First-principles data

With r²SCAN with HSE06 band edges, we obtain for the N self-interstitial (N_{i}) in monoclinic ordered In0.125Al0.875N (Cm) (reservoirs: phases into which the host would decompose) an E_form at the VBM (q = +3) of 1.08 eV.
With r²SCAN with spin–orbit coupling, we obtain for WMn3Pt12 (P4/mmm) an anisotropy constant K of -1.66 MJ/m³ and a MAE of -0.83 meV per magnetic atom.
Calculations on orthorhombic RuUSi (Pnma) with r²SCAN yield a magnetic moment of 0.00 Bohr magnetons per atom.
With HSE06 with spin–orbit coupling, we obtain for the junction between GaSb and In0.3125Ga0.6875As0.3125Sb0.6875, pseudomorphic on GaSb(001) an electron barrier from GaSb into In0.3125Ga0.6875As0.3125Sb0.6875 of -0.373 eV and a theoretical band gap of In0.3125Ga0.6875As0.3125Sb0.6875 of 0.315 eV.